We ran HSE06 on the HgN2 (010) surface [C2/m] (8.7 Å film) and found that its calculated band gap is 2.05 eV.
We ran HSE06 on Ag2ZnIn [I4/mmm] and found that its calculated band gap is 0.00 eV.
When a 2D form of SnAsSe3 [P63mc] (2 layers) is calculated with rev-vdW-DF2, the calculated band gap is 0.00 eV.
When the CoCu (10-11) surface [R-3m] (6.4 Å film) is calculated with HSE06, the calculated band gap is 0.00 eV.
We ran rMS-RPBEl on the NbPt8 (001) surface [I4/mmm] (3.9 Å film) and found that its calculated band gap is 0.00 eV.
We ran HSE06 on the (10-10) surface of Y2SnC [P63/mmc] (15.5 Å film) and found that its calculated band gap is 0.00 eV.
When the Y2AgSe (110) surface [Cmcm] (3.9 Å film) is calculated with HSE06, the calculated band gap is 0.00 eV.
We ran HISS+SOC on a sheet of Ca2PbBr6 [C2/m] (1 layer) and found that its calculated band gap is 4.16 eV.
We ran HSE06+D3 on a 2D form of NbSe2Cl2 [P-1] (2 layers) and found that its calculated band gap is 2.07 eV.
When the (11-20) surface of SnZrBr6 [R-3] (6.8 Å film) is calculated with rMS-RPBEl, the calculated band gap is 2.83 eV.
We ran r2SCAN on the Cu4Al3 (11-20) surface [R3m] (4.1 Å film) and found that its calculated band gap is 0.00 eV. As measured, bulk Cu4Al3 (monoclinic) has a band gap of 0 eV (metallic, no gap).
We ran vdW-DF-cx on V3AgS6 [R-3] and found that its calculated band gap is 0.00 eV.
We ran HSE06 on TaNb3Zn4 [I4mm] and found that its calculated band gap is 0.00 eV.
When Ti4IrRh [P4/mmm] is calculated with PBEsol, the calculated band gap is 0.00 eV.
We ran HSE06 on the Sr5Sn2 (001) surface [C2/c] (12.6 Å film) and found that its calculated band gap is 0.00 eV.
We ran PBEsol on the RuPt8 (110) surface [I4/mmm] (17.6 Å film) and found that its calculated band gap is 0.00 eV.